Simulation summary

When Zn2Hg2S3Te in R3m, No. 160 (-1% biaxial strain in the (11-20) plane) is calculated with r2SCAN, the ε⊥ (normal to the (11-20) plane) is 1.130 %.
We ran HSE06 on LiRbGeF6 in P312, No. 149 (+1% biaxial strain in the (11-20) plane) and found that its ε⊥ (normal to the (11-20) plane) is -0.762 %.
We ran HSE06 on wurtzite GaAs in P63mc (+3% biaxial strain in the (11-20) plane) and found that its ε⊥ (normal to the (11-20) plane) is -1.306 %.
When MgHg3S4 in R3m (+4.5% biaxial strain in the (11-20) plane) is calculated with r2SCAN, the ε⊥ (normal to the (11-20) plane) is -4.223 %.
When Sn3Ag4Se8 in R-3m, No. 166 (-0.8% biaxial strain in the (11-20) plane) is calculated with r2SCAN, the ε⊥ (normal to the (11-20) plane) is 0.841 %.
When Ga2Co4FeMn in R3m, No. 160 (+3.6% biaxial strain in the (11-20) plane) is calculated with PBEsol, the ε⊥ (normal to the (11-20) plane) is -2.474 %.
We ran r2SCAN on NbHfCGe in P-3m1, No. 164 (-1.2% biaxial strain in the (11-20) plane) and found that its ε⊥ (normal to the (11-20) plane) is 1.084 %.
When Zn3Cd2MgS6 in P3m1, No. 156 (+2% biaxial strain in the (11-20) plane) is calculated with HSE06, the ε⊥ (normal to the (11-20) plane) is -1.547 %.
When VWZn in P3m1 (+1% biaxial strain in the (11-20) plane) is calculated with r2SCAN, the ε⊥ (normal to the (11-20) plane) is -0.793 %.
We ran r2SCAN on In3CuAg4 in P3m1, No. 156 (-0.8% biaxial strain in the (11-20) plane) and found that its ε⊥ (normal to the (11-20) plane) is 0.935 %.
We ran r2SCAN on Al3Co2 in P-3m1, No. 164 (+2% biaxial strain in the (11-20) plane) and found that its ε⊥ (normal to the (11-20) plane) is -1.388 %.
When CdZn7O8 in P3m1 (+1% biaxial strain in the (11-20) plane) is calculated with HSE06, the ε⊥ (normal to the (11-20) plane) is -1.071 %.
When GaIn2Mg3Ba3 in P-62m, No. 189 (+2% biaxial strain in the (11-20) plane) is calculated with r2SCAN, the ε⊥ (normal to the (11-20) plane) is -1.904 %.
When Ga7P4Sb3 in R3m, No. 160 (-1.5% biaxial strain in the (11-20) plane) is calculated with r2SCAN, the ε⊥ (normal to the (11-20) plane) is 0.907 %.
We ran HSE06+D3 on AgCN in R3m (+1% biaxial strain in the (11-20) plane) and found that its ε⊥ (normal to the (11-20) plane) is -0.590 %.
When Ti2GaC MAX phase in P63/mmc (-1.5% biaxial strain in the (11-20) plane) is calculated with r2SCAN, the ε⊥ (normal to the (11-20) plane) is 0.708 %.